| Crystal | Space group | Case | Theory | Remark | Top optical phonon [cm⁻¹] |
|---|---|---|---|---|---|
| Na2BaSrBi2 | P-4m2 | - | r2SCAN+D3(BJ) | without LO-TO splitting | 159 |
| Sb2CrO2Te3 | I4/mmm | - | SevenNet-0 (machine-learned potential) | without LO-TO splitting | 307 |
| Cu2AgZn | P4/mmm | on the lattice of Pd2AgZn | HSE | without LO-TO splitting | 161 |
| TaTiMo10 | P-1 | - | EAM (force field) | without LO-TO splitting | 296 |
| Ba2AuCu | R3m | - | optB88-vdW | without LO-TO splitting | 140 |
| Cd3Hg2Zn2Se7 | R3m | - | Stillinger-Weber (force field) | without LO-TO splitting | 315 |
| ZrNbV4 | F-43m | +1% uniaxial strain along [111], other dimensions held | r²SCAN | without LO-TO splitting | 278 |
| Hf2CoN | Cmcm | uniaxial [010] strain of -1.6% | r²SCAN | without LO-TO splitting | 497 |